First-principles data

Cd2TiSe2S2 (#42) by LDA -> orientationally averaged effective hole mass (harmonic average) 0.857 m_e